Compound	Space group	System	Functional	Remark	Magnetization M [μB/atom]	experimental value
FeCoNi2	F-43m, #216	at 9 GPa	revPBE	-	1.40	-
Ca3TiCP2	P-6m2	-	DFT (PBE)	-	0.00	-
MoReTe4	P-6m2, #187	at 0.5 GPa	hybrid DFT (HSE06)	-	0.17	-
MnSe	P63/mmc, #194	-	revPBE	not the ground state	1.97	-
MnRu2Al	I4/mmm, #139	under biaxial strain of -2% in the (001) plane	DFT (LDA)	-	0.00	-
CeYIr6B4	P6/mmm, #191	-	DFT (r2SCAN)	-	0.04	-
MoFeB	P-62m, #189	-	vdW-DF-cx	-	0.41	-
ilmenite-type CoMnO3	-	+3% [0001] uniaxial strain, lateral dimensions fixed	DFT (PBEsol)	-	0.00	unstrained CoMnO3 (ilmenite, R-3): saturation moment per atom 0.14 μB (approximate, per formula unit)
YFe2Sb2	I4/mmm, #139	-	DFT (PBE)	-	1.07	-
Cr2HF	P-4m2, #115	at 6 GPa	DFT (r2SCAN)	not the ground state	1.38	-
EuGe2	P6/mmm	-	DFT (r2SCAN)	-	2.32	-
MnCo3Ge2	Pnma, #62	-	DFT (PBE)	-	0.99	-
CoAg	P-6m2	-	DFT (PBE)	-	0.88	-
spinel MgFe2O4	-	fixed MnFe2O4 cell	DFT (LDA)	-	1.37	unstrained MgFe2O4 (spinel, Fd-3m): saturation moment per atom 0.157 μB
CuMnSe2O6	P21/c	-	DFT (r2SCAN)	-	0.40	-
SrInCrF6	P-31c, #163	-	PBE+U	-	0.33	-
Ni3Cr	I4/mmm, #139	-	DFT (PBEsol)	not the ground state	0.29	-
cubic CoSe2	Pa-3, #205	-	revTPSS	-	0.29	-
LaCo3Sn7	R-3c	-	DFT (PBE)	-	0.00	-
Bi2RuAlO6	Fm-3m	-	PW91	doubtful	0.06	-
ScBi2FeO6	R3, #146	(0001) in-plane biaxial strain of +1%, no out-of-plane cell relaxation	DFT (PBE)	-	0.50	-
LaMn4Al8	I4/mmm, #139	under biaxial strain of -0.75% in the (001) plane	DFT (PBEsol)	-	0.65	-
NiCoO2	R-3m, #166	fixed PtCoO2 cell	DFT (PBE)	-	0.15	-
Gd3CuSi2	Pnma, #62	-	PBE+U	-	3.84	-